DFT results

Compound	Symmetry	Case	Method	Remark	Result
alpha-quartz GeO2	P3121	P on the Ge site, total magnetic moment 1 μB for q = 0 and 0 μB for q = -1	r2SCAN	one charge is never the lowest (negative U); from an extrapolated curve; such barriers missed their lab check, and real ones can be far lower	classical capture barrier from the configuration-coordinate curves (hole capture at charge -1) 1.36 eV
zinc blende GaAs	F-43m	Pd on the Ga site, total magnetic moment 2 μB for q = -1 and 1 μB for q = -2	DD-r2SCAN	the spin is unsure; from an extrapolated curve; such barriers missed their lab check, and real ones can be far lower	classical capture barrier from the configuration-coordinate curves (electron capture at charge -1) 0.01 eV; classical capture barrier from the configuration-coordinate curves (hole capture at charge -2) 1.54 eV
α-Al2O3	R-3c	Na on the Al site, spin state with total moment 2 μB for defect charge +2 and 3 μB for defect charge +1, metastable form of the defect at charge +1	HSE06	the spin is unsure; a lower electronic state was found; the carrier changes its orbital on the way; from an extrapolated curve; such barriers missed their lab check, and real ones can be far lower	classical capture barrier from the configuration-coordinate curves (hole capture at charge +1) 0.74 eV
C	Fd-3m	As on C's site next to interstitial H, net spin 0 μB at charge +2 and 1 μB at charge +1	r2SCAN	the pair isn't bound at some charges; such barriers missed their lab check, and real ones can be far lower	classical capture barrier from the configuration-coordinate curves (hole capture at charge +1) 0.10 eV
wurtzite AlN	P63mc	Sc on Al's site next to interstitial H, net spin 1 μB at charge 0 and 0 μB at charge -1	HSE06	one charge is never the lowest (negative U); such barriers missed their lab check, and real ones can be far lower	classical capture barrier from the configuration-coordinate curves (electron capture at charge 0) 0.87 eV; Marcus capture barrier (electron capture at charge 0) 1.18 eV; classical capture barrier from the configuration-coordinate curves (hole capture at charge -1) 0.47 eV; Marcus capture barrier (hole capture at charge -1) 0.17 eV
β-Si3N4	-	vacant N site paired with O on the N site, at N sites with 3 Si neighbors (average 1.73 Å) and 3 Si neighbors (average 1.74 Å), spin moment 1 μB in the -1 charge state and 0 μB in the -2 charge state	HISS	from an extrapolated curve; such barriers missed their lab check, and real ones can be far lower	classical capture barrier from the configuration-coordinate curves (electron capture at charge -1) 0.33 eV
bixbyite In2O3	Ia-3	Mg on the In site, In sublattice position coordinated by 6 O atoms, mean separation 2.19 Å, total spin magnetization 1 μB (charge state 0), 0 μB (charge state -1), metastable state of the -1 defect	r2SCAN	the same atoms are lower as another defect; such barriers missed their lab check, and real ones can be far lower	classical capture barrier from the configuration-coordinate curves (electron capture at charge 0) 0.04 eV
alpha-quartz SiO2	-	Ge on the Si site paired with B on the Si site, spin state with total moment 1 μB for defect charge -2 and 0 μB for defect charge -3, metastable form of the defect at charge -2	DD-r2SCAN	it has rearranged away from the named sites; one charge is never the lowest (negative U); the pair isn't bound at some charges; an unsure charge correction; such barriers missed their lab check, and real ones can be far lower	classical capture barrier from the configuration-coordinate curves (electron capture at charge -2) 0.49 eV; Marcus capture barrier (electron capture at charge -2) 0.59 eV